Compound	Symmetry	System	Functional	Remark	Result
CoNiAl2(110) surface	P4/mmm, #123	10.2-Å-thick slab	SevenNet-0 (machine-learned potential)	-	surface formation energy 1.44 J m-2
Cu3SSe2	Cmcm, #63	P_Se center, site fraction 1/12	PBE	-	electronic density of states near the Fermi level (within about 0.4 eV) 0.376 states/eV per atom
MnFeCo(100) surface	Fmm2, #42	4.1-Å-thick slab	PBEsol	doubtful	surface formation energy 2.75 J m-2
GeHfO4(010) surface	P21/m, #11	3.9-Å-thick slab	PBE	-	IP 7.37 eV
SnPb3Ge4Si4	P1, #1	-	PBE	doubtful: it includes the strain energy of another functional's geometry	energy of mixing ΔE_mix (reference states: SnGeSi and PbGeSi, both in space group Ima2) 11.13 meV atom⁻¹
Ta2AsP	P-6m2	(11-20) surface, 8.3 Å film	r2SCAN	-	calculated E_gap 0.00 eV
Pt2GaSb(100) surface	Pmn21, #31	5.7-Å-thick slab	PBE	doubtful: it includes the strain energy of another functional's geometry	surface formation energy 0.99 J m-2
SnSiO4(010) surface	Cmmm, #65	12.8-Å-thick slab	HSE06@PBE	-	IP 8.57 eV
TiSiO4(010) surface	Cmmm, #65	9.5-Å-thick slab	PBE	-	IP 7.36 eV
CoNiSi	Pnma	(100) surface, 9.8 Å film	PBEsol	-	average nearest-neighbor distance ⟨dNN⟩ 2.282 Å; height difference between the highest and lowest nuclei in the film 9.008 Å; closest atom–atom distance 2.238 Å
Ga4AlAs5	Imm2, #44	Va_As[0] center (next to 1 Al and 3 Ga), 30-atom supercell, elemental reference states	MACE-MPA-0 (machine-learned potential)	-	defect formation enthalpy ΔHf 2.83 eV
GaAlO3	R-3	(10-11) surface, 8.1 Å film	LDA	-	IP 7.50 eV